First-principles data

Crystal; System; Theory; Remark; Activation energy relative to the separately adsorbed reactants [eV]
reaction Rh(cod)* + O* → Rh(cyclo[CCH2CH2CHCHCH2CH2CH])* + OH* on Rh(211); cod: 1,5-cyclooctadiene; rev-vdW-DF2; this method missed its lab check; 1.23